HSE06+D3 run on Zr3Te2S4 (space group P3m1, trigonal) finished: theoretical band gap E_g = 0.00 eV
HSE06 run on Y2Si2O7 (space group P21/m) finished: theoretical band gap E_g = 7.09 eV
G0W0 with spin-orbit coupling run on RbGe3As3 (space group Pnma, orthorhombic) finished: theoretical band gap E_g = 1.67 eV
HSE06 run on Mo2Tl3LiO8 (space group P63mc, hexagonal) finished: theoretical band gap E_g = 4.98 eV
DD-RSH-CAM with spin-orbit coupling run on Ag2CdSiTe4 (space group I-4) finished: theoretical band gap E_g = 1.45 eV
HSE06+D3 run on GeSeS (space group P21/c, monoclinic) finished: theoretical band gap E_g = 2.72 eV
HSE06 run on GeSiTe3 (space group P21/c, monoclinic) finished: theoretical band gap E_g = 1.70 eV
HSE06 run on Sc2TeS2 (space group Immm) finished: theoretical band gap E_g = 1.61 eV